First-principles data

According to HSE06+D3, a nanosheet of Cu2TeBr6 (space group R-3) (1 layer thick) has an IP of 6.77 eV.

At the HISS level, LiCrSe2 (space group R-3m) shows a calculated bandgap energy of 1.59 eV.

According to HSE06, O replacing C (O_C) (site 1 of 3) in W4MoC5 (space group P-6m2) (20% O doping) has a density of states within about 0.4 eV of the Fermi energy of 0.123 states/eV per atom.

According to BEEF-vdW, Hf3ZrN4 (space group P-6m2) has a density of states within about 0.4 eV of the Fermi energy of 0.251 states/eV per atom.

At the PBEsol level, a (11-20)-cut slab of RbPdF6 (around 8 Å in thickness, indices relative to the ordered structure's axes, outermost F exchanged for Cl) shows a WF of 7.01 eV.

According to MACE-MPA-0 (machine-learned potential), O replacing N (O_N) (site 4 of 4) in GaAl3N4 (space group Cc) (1 of 16 replaced) has a substitutional energy of -2.16 eV.

According to r2SCAN+D4, Te2Se (space group R3m) has a mh* (harmonic average over directions) of 0.347 mₑ.

According to r²SCAN, InSn (space group Pmmn) has a density of states within about 0.2 eV of the Fermi energy of 0.446 states/eV per atom and a Fermi-surface average of vF of 11.26 10⁵ m/s.